At the PBEsol ΔSCF on r2SCAN+rVV10 geometries level, a surface Ga atom (bonded to 5 O, and to F of the adsorbate; 1.9 Å below the adsorbate-free surface's top heavy atom; Ga-O 1.88 to 2.12 Å, Ga-adsorbate F 2.06 Å) beside intact adsorbed MoF6 on hydroxyl-covered β-Ga2O3(010) slab with 5.8 terminal and 5.8 bridging OH per nm² of surface (coverage 0.73 × 10¹⁴ cm⁻²) (remark: its lab check passed, but had no case like this; its calibration, in a metal, may not carry over; at best metastable, as a reacted form is lower; a bond of the surface opens) shows a Ga 2p3/2 core ionization energy (relative to the vacuum level of the surface with no adsorbate, calibrated using one experimental peak) of 1122.77 eV.

According to r2SCAN ΔSCF on r2SCAN+rVV10 geometries, a Ga atom (bonded to 3 C, and to N of the surface) of intact adsorbed GaMe3 on clean GaN(10-10) slab (coverage 1.01 × 10¹⁴ cm⁻²) (remark: its lab check passed, but had no case like this; its calibration, in a metal, may not carry over; at best metastable, as a reacted form is lower) has a Ga 2p3/2 core ionization energy (relative to the vacuum level of the surface with no adsorbate, calibrated using one experimental peak) of 1120.89 eV.